Simulation summary

r²SCAN+rVV10 gives one N2 molecule in amorphous Si44O66 cell representing SiOₓ at x = 1.5 (static structure, most stable location in one simulation box, center-to-nearest-atom distance in undisturbed glass: 3.29 Å, shortest contact: N···O 3.18 Å) (remark: the glass is a bond-switching model) a highest harmonic eigenfrequency of the guest with the glass immobilised of 2490 cm^-1, a 2nd highest harmonic vibrational wavenumber of the guest in the rigid glass of 100 cm^-1, a 3rd highest harmonic frequency of the guest (host atoms fixed) of 80 cm^-1, a rigid-host harmonic frequency ω of guest mode 4 (in descending order of frequency) of 70 cm^-1, a rigid-host harmonic frequency ω of guest mode 5 (in descending order of frequency) of 40 cm^-1 and a rigid-host harmonic frequency ω of guest mode 6 (in descending order of frequency) of 40 cm^-1.